1. underdense amorphous InGaZnO4 of density 5.53 g/cm³, O atom (bonded to 3 Ga; 3.14 Å from the defect) at an O vacancy (charge +2; the missing O was bonded to 3 Ga and 1 Zn; nearest metals Ga at 2.1 Å, Zn at 2.3 Å, Ga at 2.4 Å, Ga at 2.4 Å and Ga at 3.1 Å): r²SCAN (remark: not checked against measurements; a learned potential made the glass; without the cell's charged background, about 0.2 eV higher per unit of positive charge; with the core hole its sign may differ) initial-state ΔBE(O 1s) vs. the O mean in the defect-free film 0.57 eV, initial-state oxygen 1s core-electron binding energy minus that of the same atom without the defect 0.38 eV